{"formula": "BaSn(PO4)2", "sg": "P-3", "xc": "r2SCAN shifted to the HSE06 gap", "refractive index perpendicular to the c axis at 589 nm": 1.68, "c-axis refractive index at 589 nm": 1.71}
{"formula": "CsNa2LiH4", "sg": "Cmcm", "xc": "r2SCAN shifted to the HSE06 gap", "index of refraction for a-polarized light (589 nm)": 1.76, "b-axis refractive index at 589 nm": 1.77, "c-axis refractive index at 589 nm": 1.74}